r2SCAN run on BaMnFeAs₂ (I-4m2) finished: shear modulus = 31.5 GPa, Young's modulus = 79.2 GPa, Poisson ratio = 0.25, density = 5.91 g/cm³, hydrostatic bulk modulus = 53.8 GPa, universal anisotropy index = 0.14
r2SCAN run on Au₅InSb (P4/mmm) finished: shear modulus = 16.2 GPa, Young's modulus = 46.1 GPa, Poisson ratio = 0.43, density = 14.3 g/cm³, hydrostatic bulk modulus = 107 GPa, universal anisotropy index = 0.41
r2SCAN run on Sr₂Ir₄InGe₃ (P-4m2) finished: shear modulus = 48.3 GPa, Young's modulus = 129 GPa, Poisson ratio = 0.34, density = 10.9 g/cm³, hydrostatic bulk modulus = 132 GPa, universal anisotropy index = 0.11
r2SCAN run on AgBiOSe (P4/nmm) finished: shear modulus = 33.1 GPa, Young's modulus = 87.3 GPa, Poisson ratio = 0.32, density = 8.96 g/cm³, hydrostatic bulk modulus = 79.0 GPa, universal anisotropy index = 0.43